{"compound": "In4Rb2IClBr4", "space_group": "Cmmm, no. 65", "method": "PET-MAD-S 1.6 (machine-learned potential)", "remark": "doubtful: the cell and its end members may not have kept one structure", "formation energy referenced to the I4/mmm phases of RbIn2ClBr2 and RbIn2IBr2 [meV per atom]": 7.028}